{"formula": "hydroxylated α-Al2O3(0001) slab carrying 15.3 bridging OH groups per square nanometre", "case": "reaction O-H* + NbF5 → O-NbF4* + HF (first ligand exchange), 1.37 nm² cell", "xc": "r²SCAN+rVV10", "remark": "not checked against measurements", "reaction energy (from the separated reactants to the separated products) [eV]": -1.43, "reaction energy (from the separated reactants to the adsorbed products, before desorption) [eV]": -2.19, "desorption energy of the gaseous product [eV]": 0.76}
{"formula": "hydroxylated monoclinic ZrO2(-111) slab with 2.3 terminal OH, 2.3 bridging OH and 2.3 H2O per nm² of surface", "case": "etch step *Zr + *OH + HF(g) + NH3(g) → *Zr-F + H2O(g) + NH3(g) (HF turning OH into H2O, with NH3 as the proton's relay), 1.33 nm² cell", "xc": "HSE06-D3(BJ)//r²SCAN+rVV10", "remark": "not checked against measurements; the product is barely a minimum", "reaction energy (from the separated reactants to the adsorbed products, before desorption) [eV]": -2.01}
{"formula": "AlSc", "sg": "Pm-3m, no. 221", "case": "Ga diffusion via vacancies, starting from Ga on Sc's site and a vacancy of Sc, whose lowest pair has Ga moved to Al's site, rich limits set by the pure elements or spontaneous vacancies, ignoring other compounds", "xc": "optB86b-vdW on r²SCAN geometries", "remark": "the same calculation in r2SCAN missed its lab check; the whole cell distorts, so it may depend on the cell's size; an upper bound; diffusion in real samples may be far faster", "activation energy of diffusion with equilibrium vacancies (Sc-rich) [eV]": 2.08, "activation energy of diffusion with equilibrium vacancies (Al-rich) [eV]": 1.13}
{"formula": "loss of the acetylacetonate ligand from Ir(acac)(CO)2* to give Ir(CO)2* + acac* on Ir(211) bearing 4.4 preadsorbed Al per nm²", "case": "1.82 nm² cell, acac: acetylacetonate", "xc": "harmonic transition-state theory on r²SCAN+rVV10//rev-vdW-DF2", "remark": "the same calculation in rev-vdW-DF2 missed its lab check on clean surfaces' barriers; an adsorbed state may be short-lived; no saddle, as the path falls straight to the products; may be too fast, as any rise to the separated fragments isn't counted", "log10 of the forward rate constant in s⁻¹ (200 °C)": 10.8, "log10 of the forward rate constant in s⁻¹ (300 °C)": 10.9, "log10 of the forward rate constant in s⁻¹ (400 °C)": 11.0}
{"formula": "antipolar Pbca-ZrO2 with 6.25% of the host cations replaced by silicon and 6.25% by cerium", "case": "stress-free, one quasi-random Zr28Si2Ce2O64 cell", "xc": "r2SCAN", "remark": "not checked against measurements", "shortest edge of the pseudocubic cell [Å]": 5.065, "middle edge of the pseudocubic cell [Å]": 5.126, "longest edge of the pseudocubic cell [Å]": 5.269}
{"formula": "clean GaN(10-10) surface", "case": "ordered monolayer of the phosphonic acid C12H27O3P (R-PO(OH)2 → RPO3H* + H*, R = dodecyl, H* on a surface anion), 3.04 molecules per nm², 1 per cell", "xc": "optB88-vdW on rev-vdW-DF2 geometries", "remark": "not checked against measurements; protons moved, so the layer isn't quite the equation's product", "reaction energy per molecule (from the uncoated surface and the gas, negative if favourable) [eV]": -6.56}
{"formula": "antimony-doped ZnSe (F-43m) with a dopant concentration of 6.9×10²⁰ atoms/cm³ (3.12% of the selenium replaced)", "case": "periodic array of neutral dopants, at the undoped r2SCAN lattice, site symmetry -43m, no spin-orbit coupling", "xc": "LAK on r²SCAN geometries", "remark": "not checked against measurements; another form is close in energy, and other methods may prefer it; its carriers are neither clearly free nor bound; the valence band edge is ill-defined", "theoretical mean energy of the minority-spin impurity band in the gap (above the valence band edge) [eV]": 0.39, "theoretical bottom of the minority-spin impurity band in the gap (above the valence band edge) [eV]": 0.21, "theoretical top of the minority-spin impurity band in the gap (above the valence band edge) [eV]": 0.54, "filling of the minority-spin impurity band in the gap [%]": 67, "share on Sb of the minority-spin impurity band in the gap [%]": 39, "share on Sb's neighbors of the minority-spin impurity band in the gap [%]": 19}
{"formula": "Nb4N3", "sg": "I4/mmm, no. 139", "case": "Zr diffusion via vacancies, on Nb's site, paired with a vacancy of Nb, rich limits set by the pure elements or spontaneous vacancies, ignoring other compounds", "xc": "RPBE on r²SCAN geometries", "remark": "the same calculation in r2SCAN missed its lab check; diffusion in real samples may be far faster", "activation energy of diffusion with equilibrium vacancies (Nb-rich) [eV]": 5.08, "activation energy of diffusion with equilibrium vacancies (N-rich) [eV]": 3.71}
{"formula": "rock-salt magnesium monoxide", "case": "Co_Mg, net spin 2 μB at charge +1 and 3 μB at charge 0, in a metastable form at charge +1", "xc": "DD-r²SCAN", "remark": "a lower electronic state was found; such values missed their lab check", "emission width at 0 K (electron capture at charge +1) [eV]": 0.84}
{"formula": "cubic gallium monophosphide", "case": "Cd_Ga-Cd_Ga associate, charge -1, spin 1/2, about C2v symmetry, nucleus: Ga with 4 P at 2.30 to 2.37 Å, 2.3 Å from the atom with the most spin, mean of 2 alike", "xc": "DD-PBE0 on HSE06 geometries", "net spin on the atom (in its Voronoi cell) [electrons]": 0.001}
{"formula": "tetragonal (P42/nmc) HfO2 co-doped with 3.12 at.% Ba and 3.12 at.% Mo (cation basis)", "case": "stress-free, one quasi-random Hf30BaMoO64 cell", "xc": "r²SCAN+rVV10", "effective coordination number of O": 3.1, "mean bond length of O [Å]": 2.114}
{"formula": "α-cristobalite SiO2(101) with single silanols (one OH per surface Si) at 4.9 per nm²", "case": "reaction O-Ti(C5Me5)(OMe)2* + O3 → O-Ti(OMe)2(C5Me5O3)* (oxidant's insertion; following O-H* + Ti(C5Me5)(OMe)3 → O-Ti(C5Me5)(OMe)2* + MeOH; the grafted Ti is bonded to one O of the surface), 1.63 nm² cell", "xc": "transition-state theory on r²SCAN+rVV10", "remark": "not checked against measurements; one determinant describes ozone poorly", "log10 of the rate constant of crossing the barrier in s⁻¹ (from the adsorbed state, 300 °C)": 9.2, "log10 of the rate constant of crossing the barrier in s⁻¹ (from the adsorbed state, 400 °C)": 9.6}
{"formula": "gaseous Y(NMe2)3⁻", "case": "doublet, anion of: tris(dimethylamido)yttrium", "xc": "ωB97X-D3(BJ)", "zero-point energy [eV]": 6.557}
{"formula": "a-GaZnO (Ga:Zn = 2:1)", "case": "O atom (bonded to 2 Ga and 1 Zn; 3.92 Å from the defect) at an O vacancy (charge +2; the missing O was bonded to 2 Ga and 2 Zn; nearest metals Ga at 2.2 Å, Zn at 2.4 Å, Ga at 2.4 Å, Zn at 2.7 Å and Zn at 2.8 Å)", "xc": "HSE06 on r²SCAN geometries", "remark": "such values missed their lab check; a learned potential made the glass", "quadrupole coupling C_Q of ¹⁷O [MHz]": -2.60}
{"formula": "zinc-blende gallium monoarsenide", "case": "Ti_i, charge +2, spin 1, about C3v symmetry, nucleus: Ga with 4 As at 2.44 to 2.49 Å, 4.7 Å from the atom with the most spin, mean of 6 alike", "xc": "r²SCAN on HSE06 geometries", "remark": "the isotropic part lacks core polarization; in a test radical the isotropic part was over 25% off the all-electron value", "isotropic ⁶⁹Ga hyperfine coupling a [MHz]": 12.8, "axial ⁶⁹Ga hyperfine coupling b (A∥ = a + 2b) [MHz]": 0.67}
{"formula": "unmodified titanium (0001)", "case": "ordered monolayer of the thiol C12H26S (R-SH → RS* + ½ H2, R = dodecyl), 5.39 molecules per nm², 2 per cell", "xc": "rev-vdW-DF2", "remark": "this kind of calculation missed its lab check; r2SCAN+rVV10's magnetism here may be an artefact; without spin, though the layer may be magnetic", "monolayer thickness (from the uncoated surface's top atom to the molecules', not counting H) [Å]": 15.4}
{"formula": "reaction Hf(NH3)CpCl* → HfCpCl* + NH3* on Hf/N-terminated HfN(100)", "xc": "harmonic transition-state theory on rev-vdW-DF2", "remark": "this method missed its lab check on barriers", "log10 of the forward rate constant in s⁻¹ (200 °C)": 11.3, "log10 of the forward rate constant in s⁻¹ (300 °C)": 11.5, "log10 of the forward rate constant in s⁻¹ (400 °C)": 11.7, "log10 of the backward rate constant in s⁻¹ (300 °C, per site at unit coverages)": 5.1}
{"formula": "Cu2O", "sg": "Pn-3m", "case": "N on O's site, net spin 2 μB at charge +1 and 1 μB at charge 0", "xc": "HSE06", "remark": "such values missed their lab check", "relaxation energy (charge +1, from the geometry of charge 0) [eV]": 0.07, "Huang Rhys factor (charge +1, from the geometry of charge 0)": 5.6, "effective phonon energy (charge +1, along the +1/0 configuration coordinate) [meV]": 8, "relaxation energy (charge 0, from the geometry of charge +1) [eV]": 0.07, "Huang Rhys factor (charge 0, from the geometry of charge +1)": 5.3, "effective phonon energy (charge 0, along the +1/0 configuration coordinate) [meV]": 8}
{"formula": "interstitial H near the interface of amorphous La2O3 on amorphous HfO2", "case": "1.2 Å into the amorphous La2O3 from interface 1, bonded to 1 O at charge +1, bonded to 3 La at charge -1", "xc": "HISS", "remark": "one site in one model; a metastable level in HSE06; includes a wider rearrangement of the stack; the H stays a proton, with its electrons on the stack's own atoms; not converged with the cell's size; the same calculation in HSE06 missed its lab check", "transition level above valence band of amorphous La2O3 (+1/0) [eV]": 4.73, "transition level above valence band of amorphous La2O3 (0/-1) [eV]": 2.37}
{"formula": "pristine Mo(110) after an uptake of 3.6 F atoms nm⁻²", "case": "recoil ejection of Mo from the surface, kick along the outward normal to the Mo atom, which has 10 Mo-Mo and 1 Mo-F bonds to the surface and lies 1.43 Å below the highest atom, 0.84 nm² cell at 0 K, one trajectory after a recoil of 8.331 eV", "xc": "r²SCAN molecular dynamics", "force pulling the Mo back (at 14.27 fs) [eV/Å]": 3.57, "force pulling the Mo back (at 26.73 fs) [eV/Å]": 2.89, "force pulling the Mo back (at 43.61 fs) [eV/Å]": 2.14, "force pulling the Mo back (at 62.63 fs) [eV/Å]": 2.05, "force pulling the Mo back (at 82.24 fs) [eV/Å]": 1.78, "force pulling the Mo back (at 108.39 fs) [eV/Å]": 1.33}
{"formula": "β-trisilicon tetranitride", "case": "Ta_i, net spin 2 μB at charge +1 and 1 μB at charge 0", "xc": "HSE06", "remark": "such values missed their lab check", "emission width at 0 K (electron capture at charge +1) [eV]": 0.51, "emission width at 0 K (hole capture at charge 0) [eV]": 0.53}
{"formula": "hydrolytic cleavage of the aluminum–nitrogen bond of the AlN model compound AlF2(H2O)-NHAl(OH)2(H2O) by H2O in an aqueous medium", "case": "3 further explicit waters, in pure water, hydrolysis", "xc": "ωB97M-V/SMD//B3LYP-D4", "remark": "this method missed its lab check; the change with temperature is unreliable; the metal has fewer neighbors than in many solids, so may react far more easily than its film; the metal may hold too few waters; ωB97M-V's barriers on metals are below measured ones; forms with a further bridge, which can be much lower, were left out", "Gibbs energy barrier at 80 °C (largest rise from the reactants or any minimum reached first) [kJ/mol]": 62.0, "log10 of the Eyring rate per bond in s⁻¹ (80 °C, in pure water)": 3.7, "Gibbs energy barrier at 160 °C (largest rise from the reactants or any minimum reached first) [kJ/mol]": 64.2, "log10 of the Eyring rate per bond in s⁻¹ (160 °C, in pure water)": 5.2}
{"formula": "[TiOF(H2O)4]⁺ + H⁺ + e⁻ = [TiF(OH)(H2O)4]⁺ (aqueous)", "xc": "ωB97M-V/SMD//B3LYP-D4 with 12 explicit outer waters", "remark": "the method's mean absolute error on like measurements is 0.19 V", "standard reduction potential vs SHE [V]": 0.26}
{"formula": "amorphous GeSe2", "case": "one He atom, at one cell's bottleneck, centred 2.46 Å from the nearest atom of the undisturbed glass, closest contact He to Se 2.82 Å", "xc": "rev-vdW-DF2 on r²SCAN+rVV10 geometries", "remark": "not checked against measurements; a learned potential made the glass", "barrier to permeation (highest point of the easiest path through the glass, relative to the free gas) [eV]": 0.26, "barrier to diffusion (highest point of the easiest path through the glass, relative to the lowest site) [eV]": 0.31}
{"formula": "hydroxyl-terminated monoclinic HfO2(-111) with 2.3 terminal and 2.3 bridged OH per nm²", "case": "band of the C-C stretch of CH bonded to two C and Ru (mixed with the bend of CH bonded to two C and Ru; 3 modes per cell) at the reacting site after the step O-H* + Ru(EtCp)(dmpd) → O-Ru(EtCp)* + Hdmpd (dmpd = 2,4-dimethylpentadienyl), 1.3 nm² cell", "xc": "PBEsol", "remark": "such values missed their lab check in r2SCAN+rVV10; the product may have lower forms", "harmonic wavenumber (intensity-weighted mean) [cm-1]": 1364}
{"formula": "wurtzite AlN", "sg": "P63mc", "case": "Al on N's site, net spin 3 μB at charge +1 and 2 μB at charge 0", "xc": "HISS", "mass-weighted displacement ΔQ between the charge states (+1/0) [amu^½ Å]": 1.99, "largest displacement of an atom between the charge states (+1/0) [Å]": 0.26}
{"formula": "interstitial Be in fluorinated silica glass (SiOF) containing 7% F", "case": "charge +2, Fermi level at mid-gap, mean over cells' lowest sites", "xc": "DD-PBE0 on r²SCAN geometries", "remark": "not checked against measurements; the glass is a bond-switching model", "solution energy (against a free Be atom) [eV]": -3.55}
{"formula": "interstitial F in amorphous In-Ga oxide (In:Ga = 1:2)", "case": "mean over sites", "xc": "HSE06 (relaxed in HSE06) + transition-state theory with r²SCAN prefactors", "remark": "a learned potential made the glass; not checked against measurements; a lower hop is often missed; one hop doesn't show how mobile it is", "log10 of the lowest-barrier hop's rate per second (charge -1, F moves to another place, at 100 °C)": -1.6, "log10 of the lowest-barrier hop's rate per second (charge -1, F moves to another place, at 250 °C)": 2.6, "log10 of the lowest-barrier hop's rate per second (charge -1, F moves to another place, at 400 °C)": 4.9}
{"formula": "ordered Hf0.5Zr0.5O2", "sg": "Pc, no. 7", "case": "W_Hf-La_Zr associate, polar orthorhombic phase, Hf and Zr in alternate (001) planes, charge -3, spin 1, about C1 symmetry, nucleus: Zr with 7 O at 2.06 to 2.22 Å, 3.46 Å from the atom with the most spin", "xc": "DD-PBE0 on HSE06 geometries", "net spin on the atom (in its Voronoi cell) [electrons]": 0.008}
{"formula": "solid C6H18Cl2NSbSi2 (SMILES C[Si](C)(C)[N]([Sb]([Cl])[Cl])[Si](C)(C)C)", "case": "molecular crystal, space group P32, 9 formula units per primitive cell", "xc": "rev-vdW-DF2", "density [g/cm³]": 1.702, "lattice constant a [Å]": 23.625, "lattice constant c [Å]": 6.413}
{"formula": "tungsten grain boundary diffusion in fcc rhodium at the Σ9 (221)[1-10] symmetric tilt GB", "xc": "r2SCAN", "remark": "this method missed its lab check", "energy of the substitutional W above the most stable state of W there [eV]": 0.00, "energy of the pair of substitutional W and a vacancy on Rh sites above the most stable state of W there [eV]": 1.46, "energy of the W interstitial or interstitialcy above the most stable state of W there [eV]": 2.08}
{"formula": "4H-SiC", "sg": "P63mc", "case": "Mg on Si's site next to Ti on Si's site, 4H polytype, charge 0, spin 1, on the quasi-cubic site of Si and the quasi-cubic site of Si, about C1 symmetry, nucleus: C with 3 Si at 1.84 to 1.87 Å and 1 Mg at 2.14 Å, 3.5 Å from the atom with the most spin", "xc": "PBEsol on HSE06 geometries", "remark": "the ground state is unsure", "isotropic ¹³C hyperfine coupling a [MHz]": 10.2, "axial ¹³C hyperfine coupling b (A∥ = a + 2b) [MHz]": 14.5, "net spin on the atom (in its Voronoi cell) [electrons]": 0.319}